Simulation summary

According to r²SCAN+rVV10//rev-vdW-DF2, RhF6* → RhF5* + F* on Rh(111) precovered with 9.9 H/nm² (A = 1.01 nm²) (remark: the same calculation in rev-vdW-DF2 missed its lab check on clean surfaces' barriers; the energy of spin polarization is rev-vdW-DF2's; the slab's lower magnetic state isn't used) has an activation barrier relative to the adsorbed reactant of 0.62 eV.

At the RPBE//rev-vdW-DF2 level, the reaction Ru(tmm)(CO)3* → Ru(CO)3* + tmm* on Al/Ru-terminated RuAl(110) (tmm: trimethylenemethane) (remark: a pose with a barely broken bond is lower; DFT didn't follow the whole path) shows an activation barrier relative to the adsorbed reactant of 0.34 eV.

According to RPBE//rev-vdW-DF2, the reaction Ni(dmap)* → Ni* + dmap* on Ni/Si-terminated NiSi(010) (axes b < a < c) (dmap: 1-dimethylamino-2-propoxide) has an activation barrier relative to the adsorbed reactant of 0.67 eV.

According to rev-vdW-DF2, the reaction Ru(Me-amd)2(CO)2* → Ru(Me-amd)2(CO)* + CO* on Ru(0001) precovered with 23.9 B per nm² (1.59 nm² cell, Me-amd: N,N'-dimethylacetamidinate) (remark: this method missed its lab check on clean surfaces' barriers; the surface itself rearranges; the barrier may be too high, as the path starts above the reactants' lowest state; the search may have missed a lower arrangement of the layer) has an activation barrier relative to the adsorbed reactant of 2.93 eV.

According to optB88-vdW//rev-vdW-DF2, HCHO* → CH2* + O* on Ir(111) precovered with 7.8 Cl/nm² (A = 1.03 nm²) (remark: the same calculation in rev-vdW-DF2 missed its lab check on clean surfaces' barriers; the layer rearranges into a higher form than its reference, and a lower one may exist; an adsorbed state may be short-lived; the barrier may be too high, as the path starts above the reactants' lowest state; the search may have missed a lower arrangement of the layer; a lower path, on which other bonds change too, may exist) has an activation barrier relative to the adsorbed reactant of 2.21 eV.

According to rev-vdW-DF2, the reaction Al(N(CH3)2)3* → Al(N(CH3)2)2* + N(CH3)2* on Al-terminated θ-CuAl2(001) precovered with 3.8 N(CH3)2 per nm² (A = 1.83 nm²) (remark: this method missed its lab check on clean surfaces' barriers; the surface itself rearranges; the layer rearranges into a higher form than its reference, and a lower one may exist) has an activation barrier relative to the adsorbed reactant of 0.85 eV, a saddle-point energy with respect to the gaseous reactant of 0.05 eV and a difference in gas-referenced transition-state energy between the covered and clean surfaces (covered − clean) of 1.87 eV.

According to RPBE//rev-vdW-DF2, the bond-breaking step CH3CH2I* → C2H5* + I* on iodine-precovered molybdenum (110), 5.3 I nm⁻² (A = 1.12 nm²) (remark: the reactant is unbound in this method, so this means little) has an activation barrier relative to the adsorbed reactant of 0.99 eV.

At the rev-vdW-DF2 level, the NbSi2(10-12) surface reaction CH4* → CH3* + H* (Si-terminated slab, 15.6 at./nm² of preadsorbed Si) (A = 1.53 nm²) (remark: this method missed its lab check on clean surfaces' barriers; an adsorbed state may be short-lived; the layer has a lower arrangement that the search missed; the layer is metastable) shows an activation barrier relative to the adsorbed reactant of 1.94 eV.

At the r²SCAN+rVV10//rev-vdW-DF2 level, the reaction Al(CH3)F2* → AlF2* + CH3* on Al-terminated Ni2Al3(10-11) (remark: the same calculation in rev-vdW-DF2 missed its lab check) shows an activation barrier relative to the adsorbed reactant of 0.90 eV and a saddle-point energy with respect to the gaseous reactant of -1.68 eV.

At the r²SCAN+rVV10//rev-vdW-DF2 level, the reaction chd* → cyclo[CH2CHCHCHCHCH]* + H* on Mo/Si-terminated tetragonal MoSi2(110) (chd: 1,3-cyclohexadiene) (remark: the same calculation in rev-vdW-DF2 missed its lab check; the barrier may be too low, as DFT didn't follow the whole path) shows an activation barrier relative to the adsorbed reactant of 1.17 eV and a saddle-point energy with respect to the gaseous reactant of -0.92 eV.

At the RPBE//rev-vdW-DF2 level, the reaction Mo(CH3NCH2)(N(CH3)2)* → Mo(N(CH3)2)* + CH3NCH2* on Si-terminated Mo5Si3(110) shows an activation barrier relative to the adsorbed reactant of 0.97 eV.

According to optB88-vdW//rev-vdW-DF2, SiCH3* → CH3* + Si*, Al/Cu-terminated η2-CuAl(001), axes b < c < a (remark: the same calculation in rev-vdW-DF2 missed its lab check) has an activation barrier relative to the adsorbed reactant of 0.87 eV.

According to RPBE//rev-vdW-DF2, SiF2I2(ads) → SiFI2(ads) + F(ads) on CoSi2(110) with mixed Co/Si termination (remark: the path may rise further; only an estimate, as no saddle converged; the reactant is unbound in this method, so this means little) has an activation barrier relative to the adsorbed reactant of 0.11 eV.

According to r²SCAN+rVV10//rev-vdW-DF2, scission of Al(C2H5)3Br* into Al(C2H5)2Br* and C2H5* on Al-terminated ZrAl3 (110) in the D0₂₃ (ZrAl3-type) structure (remark: the same calculation in rev-vdW-DF2 missed its lab check) has an activation barrier relative to the adsorbed reactant of 0.39 eV.

According to RPBE//rev-vdW-DF2, scission of surface-bound Hf(NH2)F into surface-bound HfF and NH2 on the Hf/N termination of HfN(100) has an activation barrier relative to the adsorbed reactant of 1.53 eV.